Computed values

[r2SCAN+rVV10] clean W(110) surface, reaction MoF6 → MoF5* + F* at a full inhibitor layer of pyridine (bound by pyridine → C5H4N* + ½ H2; 4.7 per nm²), 1.48 nm² surface unit cell (remark: not checked against measurements; from a constrained structure, not a true saddle; other bonds change too; the inhibitors move aside, over an unknown barrier; the top may be a constrained point on the way into the layer): transition-state energy referenced to the reactants at infinite separation = -0.80 eV, change in transition-state energy on inhibition, inhibited minus uninhibited, most favourable site on each surface = 2.44 eV
[ωB97M-V//ωB97X-D3(BJ)] gas-phase dissociation BMe2(OEt)⁺ → BMe(OEt) + CH3⁺ (remark: not checked against measurements): reaction energy for dissociation at 0 K = 4.72 eV
[rev-vdW-DF2] BCl2* → BCl* + Cl* on Rh(211): breaking Cl-B bond distance at the TS = 2.12 Å, rigid-slab imaginary frequency at the first-order saddle point, given as a positive number = 114 cm^-1, Bader charge on the adsorbate in the transition state (net) = -0.18 e, ZPE correction to the forward barrier = -0.01 eV
[LAK on r2SCAN geometries] InGaZnO4 quenched into the amorphous state at 3 K ps⁻¹, O atom (bonded to 2 In and 1 Zn; 3.36 Å from the defect) at an O vacancy (charge +2; the missing O was bonded to 1 In and 2 Ga; nearest metals Ga at 2.4 Å, Zn at 2.7 Å, Ga at 2.7 Å, In at 2.8 Å and Zn at 2.8 Å) (remark: such values missed their lab check; a learned potential made the glass): ¹⁷O quadrupole coupling C_Q (eQV_zz/h) = 4.59 MHz
[r²SCAN] amorphous In-Ga-Zn oxide (In:Ga:Zn = 1:1:2), Zn atom (bonded to 4 O; 3.63 Å from the defect) at an O vacancy holding one H (charge +1; as H on metal; the missing O was bonded to 1 In, 1 Ga and 2 Zn; nearest metals Zn at 1.9 Å, Ga at 1.9 Å, In at 2.2 Å, Zn at 2.4 Å and In at 3.4 Å) (remark: not checked against measurements; a learned potential made the glass; without the cell's charged background, about 0.2 eV higher per unit of positive charge; with the core hole its sign may differ): Zn 1s binding energy shift without final-state effects, relative to the Zn average in the defect-free film = -0.20 eV, initial-state contribution to the Zn 1s binding energy shift, referenced to the same atom with no defect present = 0.11 eV
[r2SCAN+rVV10] non-crystalline Al2O3 with 7.2 surface OH groups per square nanometer, reaction [C4H12NSi]* + Mo(C6H6)2 → [C4H12NSi]Mo(C6H6)* + C6H6 at a full inhibitor layer of bis(dimethylamino)dimethylsilane (bound by SiMe2(NMe2)2 + H* → SiC4H12N* + C2H7N; 1.8 per nm²), less one molecule per cell,, 1.11 nm² surface unit cell (remark: an unconfirmed saddle; one patch of a glass that a learned potential made; the slab has a lower form): Bader partial charge on the reacting N atom in the transition-state structure = -1.42 e, Bader partial charge on the reacting Mo atom in the transition-state structure = 1.22 e
[a collision-limit estimate on PBE0-D3(BJ)] gas-phase reaction SiCl3(OiPr) → SiCl2(OiPr) + Cl (remark: not checked against measurements): log10 k∞ (s⁻¹), upper bound, 200 °C = -32.9, log10 k∞ (s⁻¹), upper bound, 300 °C = -24.1, log10 k∞ (s⁻¹), upper bound, 400 °C = -17.9
[HSE] W-site Ti in free-standing 2H-WSe2 single layer (remark: such sites, shapes and spins missed their lab check): Bader partial charge on the Ti atom, cell charge -1 = 1.59 e, overall spin moment when the charge is -2 = 0.0 μB, dNN(Ti–Se), q = -2 = 2.52 Å, Bader partial charge on the Ti atom, cell charge -2 = 1.58 e